Calculated properties

Compound, Space group, Method, Result
cubic Ti2CaBaO6, "Fm-3m, #225", DFT-PBEsol, density 5.089 g/cm³; mean distance to the nearest neighbour 2.122 Å; lattice constant a 7.840 Å; mean distance from the Ca site to its 12 nearest neighbours 2.772 Å
monoclinic HgCd2F6, "C2/c, #15", DFT-PBEsol, density 7.387 g/cm³; mean distance to the nearest neighbour 2.340 Å; lattice constant a 6.671 Å; lattice constant b 11.56 Å; lattice constant c 6.670 Å; β of the conventional cell 109.4 °